Computed values

## ordered MgSn0.5Si0.5As2 (space group I-4), (1 0 0) slab
the study of adsorption in HSE06 (starting from r²SCAN+rVV10's structures) results
O adsorption energy (HSE06): -0.50 eV
S adsorption energy (HSE06): -1.31 eV
HSE06 adsorption energy difference ΔE_O* − ΔE_S*: 0.81 eV

## ZnGa2SnN4 (space group Pmn21), (1 1 0) slab
the study of adsorption in HSE06 (starting from r²SCAN+rVV10's structures) results
O adsorption energy (HSE06): 2.55 eV
S adsorption energy (HSE06): 0.23 eV
HSE06 adsorption energy difference ΔE_O* − ΔE_S*: 2.32 eV

## In2AlAs3 (space group Pmn21), (0 1 0) slab
the study of adsorption in HSE06 (starting from r²SCAN+rVV10's structures) results
O adsorption energy (HSE06): 1.66 eV
S adsorption energy (HSE06): 0.18 eV
HSE06 adsorption energy difference ΔE_O* − ΔE_S*: 1.47 eV

## Sc2GaTe (space group P63/mmc), (10-10) slab
the study of adsorption in HSE06 (starting from r²SCAN's structures) results
O adsorption energy (HSE06): -1.95 eV